GGA-PBEsol gives P21/c-phase ZrO2 with 6.25% of cation sites La, 3.12% of cation sites Ce and 1.56% of O sites vacant to compensate charge (zero pressure, one Zr29La2CeO63 SQS) (remark: not checked against measurements) a computed bandgap energy (counting any defect levels) of 1.88 eV. r²SCAN gives Pca21-phase HfO2 doped with 3.12% La and 3.12% Gd (cation-site basis) and containing 1.56% compensating O vacancies (O-site basis) (zero pressure, one Hf30LaGdO63 SQS) (remark: not checked against measurements; 4f levels left out) a computed bandgap energy (counting any defect levels) of 3.99 eV. HSE06 on r²SCAN+rVV10 geometries gives monoclinic (P21/c) Hf0.5Zr0.5O2 with Ba on 3.12% of the cation sites and compensating vacancies on 1.56% of the O sites (clamped to the polar phase's (111) plane at -1% biaxial strain, in its own lowest orientation, one quasi-random Zr16Hf15BaO63 cell) (remark: not checked against measurements; the monoclinic phase is strongly distorted) a computed bandgap energy (counting any defect levels) of 5.62 eV. GGA-PBEsol predicts that wurtzite BeO with 8.33% Zn on the cation sublattice (zero pressure, one Be44Zn4O48 SQS) (remark: the same calculation in HSE06 missed its lab check) has a computed bandgap energy (counting any defect levels) of 5.67 eV. HSE06 on r²SCAN+rVV10 geometries predicts that polar orthorhombic (Pca21) ZrO2 with Sn on 18.8% of the cation sites (stress-free, one quasi-random Zr26Sn6O64 cell, uniform polarization reversal through the tetragonal structure) has a computed bandgap energy (at the transition state) of 5.33 eV. HSE06 on r²SCAN+rVV10 geometries gives HfO2 in the orthorhombic Pbcn structure with 6.25% Sc on the cation sublattice and 1.56% charge-compensating vacancies on the O sublattice (epitaxially strained to the (001) plane of the polar phase at -3% biaxial strain, in its own lowest-energy orientation, single Hf30Sc2O63 SQS) (remark: not checked against measurements) a computed bandgap energy (counting any defect levels) of 5.27 eV. r²SCAN gives wurtzite AlN with Ca on 8.33% of the cation sites and Si on 8.33% of the cation sites ((0001) film at +1% biaxial strain, one quasi-random Al40Ca4Si4N48 cell) (remark: the same calculation in HSE06 missed its lab check) a computed bandgap energy (counting any defect levels) of 3.52 eV. HSE06 on r²SCAN+rVV10 geometries predicts that gadolinium-doped tetragonal Hf0.5Zr0.5O2 (space group P42/nmc) with Gd on 18.8% of its cation sites and compensating vacancies on 4.69% of its O sites (zero pressure, one Hf13Zr13Gd6O61 SQS) (remark: not checked against measurements; the tetragonal cell is distorted, and is tetragonal only on average; nearer to cubic than to tetragonal; 4f levels left out) has a computed bandgap energy (counting any defect levels) of 5.56 eV. DFT-LDA predicts that tetragonal Hf0.5Zr0.5O2 (P42/nmc) whose cation sites are 12.5% La and 6.25% Si and whose O sites are 3.12% vacant for charge compensation (zero pressure, one Hf13Zr13La4Si2O62 SQS) (remark: not checked against measurements; the tetragonal cell is distorted, and is tetragonal only on average) has a computed bandgap energy (counting any defect levels) of 3.82 eV. HSE06 on r²SCAN+rVV10 geometries gives ZB AlN containing 16.7% strontium and 16.7% zirconium (cation basis) (zero pressure, one Al32Sr8Zr8N48 SQS) (remark: this method missed its lab check) a computed bandgap energy (counting any defect levels) of 2.75 eV. r²SCAN gives rock salt Ga0.75Sc0.25N with In on 16.7% of the cation sites (stress-free, one quasi-random Ga28Sc12In8N48 cell) (remark: the same calculation in HSE06 missed its lab check) a computed bandgap energy (counting any defect levels) of 1.71 eV. HSE06 on r²SCAN+rVV10 geometries predicts that Ca-doped monoclinic HfO2 (P21/c) with Ca on 3.12% of cation sites and charge-compensating vacancies on 1.56% of O sites (epitaxially strained to the (111) plane of the polar phase at 0% biaxial strain, in its own lowest-energy orientation, single Hf31CaO63 SQS) (remark: not checked against measurements; the monoclinic phase is strongly distorted) has a computed bandgap energy (counting any defect levels) of 5.43 eV.